Simulation summary

Au2GeO3 (space group Cmc2_1) by r²SCAN => bulk modulus K 40 GPa